Computed values

Calculations on KCeI4 [C2/m, monoclinic] with r2SCAN+rVV10 yield a depth of the monolayer conduction band minimum below the vacuum level of 4.62 eV, a vertical distance between the top and bottom atoms of a layer of 3.59 Å and a lattice strain on going from bulk to free-standing monolayer of -0.2 %.